First-principles data

tetragonal Zn4Se2STe (space group I-42m) by HISS+SOC (remark: doubtful: it includes the strain energy of another functional's geometry) => energy of mixing from Zn4Se3Te and Zn4S3Te in the I-42m structure -2.151 meV/atom